First-principles data

non-polar orthorhombic (Pbcn) HfO2 with Si on 3.12% of the cation sites and Sn on 3.12% of the cation sites, stress-free, one quasi-random Hf30SiSnO64 cell | r2SCAN+rVV10 | Bader charge of Si (average) 3.31 e | Bader charge of Hf (average) 2.74 e | Bader charge of Sn (average) 2.62 e | Bader charge of O (average) -1.38 e